Simulation summary

DFT-PBEsol gives antiperovskite ZnNi3C (-0.8% biaxial strain in the (001) plane) a theoretical band gap of 0.0 eV. SCAN0 predicts that AgCsCl2 [R-3m] has a theoretical band gap of 6.0 eV. In experiments on AgCsCl2 (Cmcm), the optical gap is 4.38 eV (powder, indirect, microcrystals grown with NaCl additive (Na/Ag = 0.5), Tauc plot). DFT-PBEsol predicts that AlCu3S4 [I-42m] (+2.25% uniaxial strain along [001]) has a theoretical band gap of 0.0 eV. DFT-PBEsol predicts that BiSrAsO6 [P312] (+1.2% biaxial strain in the (0001) plane) has a theoretical band gap of 1.5 eV. DD-r²SCANH+SOC gives InGaBAlP4 [Pm] a theoretical band gap of 1.3 eV. DFT-HSE06 predicts that BeCaSbH [P3m1] has a theoretical band gap of 1.9 eV. r²SCAN+rVV10 predicts that SnHf2S2Se4 [P3m1] (+3% biaxial strain in the (0001) plane, other dimensions held) has a theoretical band gap of 0.9 eV. GAM predicts that CsKAgSb [Ama2] has a theoretical band gap of 0.8 eV.